Computed values

| compound | space group | system | functional | remark | result |
|---|---|---|---|---|---|
| NbTa₂TiC₄ | Pmm2, orthorhombic | - | LDA | - | cell volume per atom 10.6 Å3/atom |
| Tl₃CuSb₂Te₂ | P4̄m2, tetragonal | - | PET-OMAD-S (machine-learned potential) | - | C44 20.56 GPa; ν_VRH 0.337; polycrystalline longitudinal elastic wave velocity vl 2.907 km/s; speed of sound (shear waves, polycrystal) 1.441 km/s; Debye temperature derived from elastic moduli 149.1 K |
| CdLiKS₂ | P2/c, monoclinic | - | MACE-MPA-0 (machine-learned potential) | - | lowest ω_opt(Γ) (< 0 if imaginary) -92.85 cm⁻¹ |
| CdHg2Zn2Se5 | I-4m2 | +2% biaxial strain in the (001) plane | Stillinger-Weber (force field) | - | cell volume per atom 26.3 Å3/atom |
| Al₃Ga₄PAs₆ | R3m, rhombohedral | +3% [0001] uniaxial strain, lateral dimensions fixed | HSE06 | - | average nearest-neighbor distance ⟨dNN⟩ 2.459 angstrom; shortest Ga nearest-neighbour distance 2.422 angstrom; longest Ga–neighbour distance in the first coordination sphere 2.514 angstrom |
| CdLaIn₄ | P4/mmm, tetragonal | - | LDA (VWN) | - | electronic DOS in a window of about ±0.2 eV centered on the Fermi energy 0.593 states/eV per atom |
| GaZnZr₂ | P4/mmm, tetragonal | using the Zr₂ZnAl cell parameters | r2SCAN | - | electronic DOS in a window of about ±0.2 eV centered on the Fermi energy 0.729 states/eV per atom; avg. Fermi velocity vF 3.602 10⁵ m/s; orientationally averaged unscreened plasma frequency 4.236 eV; basal-plane Drude plasma energy ħω_p 4.866 eV; free-carrier plasma energy in the c direction 2.542 eV; ρ0λ averaged over transport directions 12.07 10⁻¹⁶ Ω m² |
| cubic MgO₂ | - | - | HSE06 | without LO-TO splitting | highest phonon wavenumber at q = 0 (without LO–TO splitting) 982 cm⁻¹ |
| ScCuSi | P63/mmc | +0.8% biaxial strain in the (0001) plane | PBEsol | - | cell volume per atom 15.5 Å3/atom |
| Sn₂Pb₃S₄Se | R3m, rhombohedral | under biaxial strain of +0.8% in the (0001) plane | r2SCAN | without LO-TO splitting | highest phonon wavenumber at q = 0 (without LO–TO splitting) 231 cm⁻¹ |
| BeCdSe2 | Cm | - | HSE06 | - | computed energy gap 2.47 eV |
| Zr₂NaPTe₂ | R3̄m, rhombohedral | - | MACE-MPA-0 (machine-learned potential) | - | lowest ω_opt(Γ) (< 0 if imaginary) 73.17 cm⁻¹ |
| ZnCu₄Ge₂ | P4/mmm, tetragonal | - | optB88-vdW | doubtful: it includes the strain energy of another functional's geometry | formation energy per atom 0.16 eV atom⁻¹ |
| TaHfO₄ | I4₁md, tetragonal | - | OFR2 | doubtful: it includes the strain energy of another functional's geometry | formation energy per atom -3.09 eV atom⁻¹ |
| ZnCaGe | Cmcm, orthorhombic | - | PET-OMat-S (machine-learned potential) | - | cell volume per atom 21.8 Å3/atom |
| Al₉Pt₂Sr | P6/mmm, hexagonal | - | WC | - | cell volume per atom 19.2 Å3/atom |